First-principles data

1. C18H12F4MnN2O6 in P-1: r2SCAN+rVV10 elastic stiffness C45 13.0 GPa, elastic stiffness C46 -0.3 GPa, elastic stiffness C56 0.7 GPa
2. CaGa6La2 in P6/mmm: r2SCAN elastic stiffness C11 154 GPa, elastic stiffness C12 43.5 GPa, elastic stiffness C13 26.2 GPa, elastic stiffness C33 107 GPa, elastic stiffness C44 47.0 GPa